Simulation summary

SOGGA predicts that Cu2Au6In (space group Immm) has an E$_f$ of -0.1 eV atom⁻¹.
MS-B86bl gives SnMgSi$_2$O$_6$(001) (space group C2/c) (10.3 Å film) (remark: doubtful: it includes the strain energy of another functional's geometry) a γ$_{surf}$ of 0.6 J/m^2.
MACE-MPA-0 (machine-learned potential) gives a $\mathrm{Zn_{Mg}}$ center in In$_2$MgGeN$_4$ (space group I$\bar{4}$2m) (1 in 4) a substitutional energy of 1.6 eV.
r²SCAN predicts that a $\mathrm{Vac_{Pt}}^{×}$ center in Ga$_6$PtHf (space group R$\bar{3}$m) (32-atom cell) has an average nearest-neighbor outward relaxation at the defect site of -0.457 angstrom and a maximum host-atom displacement of 0.486 angstrom.
HSE12s predicts that ordered Cs$_{0.2}$Rb$_{0.8}$Br(001) (space group Immm) (12.2 Å film) has an ionization potential of 6.2 eV.
HSE predicts that ordered CdSn$_{0.5}$Si$_{0.5}$P$_2$ (space group I$\bar{4}$) has a theoretical smallest valence-to-conduction band gap at the same k-point of 1.972 eV.
HSE predicts that Cr substituting for Mo in Ba2NbMoO6 (space group Fm-3m) (1 in 4) has a DOS near E$_F$ (about ±0.4 eV) of 0.007 states/eV per atom, a total spin moment m$_s$ of the cell of 12 μB and a largest local spin magnetic moment μ$_{spin}$ of 2.641 μB.
r²SCAN gives a $\mathrm{Mg_{Sc}}^{×}$ center in Sc$_3$MgO (space group Pm$\bar{3}$m) (40-atom cell, from the pure elements) a ΔE$_f$ of 1.0 eV.
r2SCAN+SOC gives Ti6In2Se (space group Fm-3m) an E$_f$ of -0.4 eV atom⁻¹.
r²SCAN predicts that WNb$_3$(0001) (space group R$\bar{3}$m) (4.6 Å film) has a work function Φ of 3.5 eV.
GGA-PBEsol predicts that a $\mathrm{Cu_{Ca}}$ center in MoCa$_6$O$_8$ (space group I4/mmm) (1 in 12) has a unit-cell edge length a of 6.664 angstrom, a c of 9.238 angstrom, a doped-site bond distance d$_{avg}$, averaged over the 6 nearest neighbours of 2.373 angstrom and a relative variation of the volume per atom of -1.196 %.
HSE gives a $\mathrm{In_{Ga}}$ center in GaRh$_9$W$_2$ (space group P4/mmm) (1 in 4) (remark: doubtful: it includes the strain energy of another functional's geometry) a substitutional energy of 0.6 eV.
r²SCAN gives ordered Ge$_{0.25}$Si$_{0.75}$(001) (space group Pmmn) (16.4 Å film, hydrogen-capped) an electron affinity of 3.8 eV.
N12 predicts that a $\mathrm{Zn_{Cu}}^{×}$ center (4-fold site) in ZnCu$_5$O$_8$ (space group F$\bar{4}$3m) (28-atom cell) has a DOS near E$_F$ (about ±0.4 eV) of 0.543 states/eV per atom, a spin polarisation of the electronic states near the Fermi level of 31.18 %, a total spin moment m$_s$ of the cell of 14.23 μB and a largest local spin magnetic moment μ$_{spin}$ of 0.732 μB.
HISS predicts that C15 Co$_2$Ti has a DOS near E$_F$ (about ±0.4 eV) of 0.838 states/eV per atom.
HSE12s gives Cu$_3$NiPt$_2$(100) (space group C2/m) (11.7 Å film) a DOS near E$_F$ (about ±0.2 eV) of 0.386 states/eV per atom.
r2SCAN+SOC predicts that ordered RuPdSb$_{0.5}$As$_{0.5}$ (space group P$\bar{4}$m2) has a cell volume per atom of 17 Å^3/atom.
r²SCAN gives Ta$_5$HfC$_6$ (space group P4/mmm) a DOS near E$_F$ (about ±0.4 eV) of 0.281 states/eV per atom.
HSE predicts that PtNi$_2$F$_8$(100) (space group C2/m) (9.2 Å film) (remark: not the ground state) has a largest local spin magnetic moment μ$_{spin}$ of 1.796 μB.
GGA-PBEsol gives a $\mathrm{Pb_{Mo}}$ center (8-fold site) in Mo$_5$Ge$_3$C (space group P6$_3$/mcm) (1 in 20) a DOS near E$_F$ (about ±0.4 eV) of 0.716 states/eV per atom.
r²SCAN predicts that Cu$_2$Ir$_3$(10$\bar{1}$1) (space group R$\bar{3}$m) (4.6 Å film) (remark: doubtful: the cells may differ in a second way, such as a distortion that only some of them made, so their differences needn't come from the stated change) has a γ$_{surf}$ of 2.6 J/m^2.
PBEsol+DMFT gives In$_5$FeLa (space group P4/mmm) (remark: not the ground state) a maximum dynamically screened moment of a d shell in the paramagnetic state of 1.583 μB and a largest unscreened (instantaneous) d-shell local moment of 2.219 μB.
mBJ gives a neutral Mn interstitial in CaMnF6 (space group P312) (24-atom cell) (remark: doubtful) a theoretical widest band gap in the vicinity of the Fermi level of 2.268 eV.
r2SCAN+D3(BJ) predicts that a $\mathrm{Sb_{Se}}$ center (site 2 of 2) in NbSe$_2$ (space group P6$_3$/mmc) (1 in 32) has a unit-cell edge length a of 3.471 angstrom, a c of 24.96 angstrom, a doped-site bond distance d$_{avg}$, averaged over the 3 nearest neighbours of 2.813 angstrom and a relative variation of the volume per atom of -0.098 %.
DFT-LDA predicts that Ti$_2$La$_3$N$_6$(101) (space group I4/mmm) (3.9 Å film) (remark: doubtful: it includes the strain energy of another functional's geometry) has a γ$_{surf}$ of 1.4 J/m^2.
GGA-PBEsol gives a neutral Zn vacancy in MgCdZnO3 (space group P-4m2) (48-atom cell) a total spin moment m$_s$ of the cell of 2 μB and a largest local spin magnetic moment μ$_{spin}$ of 0.357 μB.
GGA-PBEsol gives ScGe (space group P2$_1$/m) a DOS near E$_F$ (about ±0.4 eV) of 0.512 states/eV per atom.
DFT-LDA predicts that a $\mathrm{W_{Ti}}$ center (14-fold site) in ordered TiPtCuIn$_{0.5}$Al$_{0.5}$ (space group P$\bar{4}$m2) (1 in 8) has a DOS near E$_F$ (about ±0.4 eV) of 0.422 states/eV per atom.
r²SCAN predicts that a $\mathrm{K_{Ba}}$ center (8-fold site) in IrBa$_4$O$_6$ (space group R$\bar{3}$c) (1 in 16) has a unit-cell edge length a of 10.25 angstrom, a c of 12.64 angstrom, a doped-site bond distance d$_{avg}$, averaged over the 8 nearest neighbours of 2.875 angstrom and a relative variation of the volume per atom of 0.186 %.
GGA-PBEsol gives a $\mathrm{Ir_{Co}}$ center (site 3 of 3) in Co$_3$Ta (space group I4/mmm) (1 in 24) a DOS near E$_F$ (about ±0.4 eV) of 1.227 states/eV per atom.
r2SCAN+rVV10 gives a $\mathrm{Cu_{Ti}}$ center in NiAs-type TiSe (1 in 18) a substitutional energy of 2.0 eV.
HSE predicts that PtY$_5$Te$_4$(110) (space group I4/mmm) (11.9 Å film) has a theoretical bandgap energy of 0.0 eV.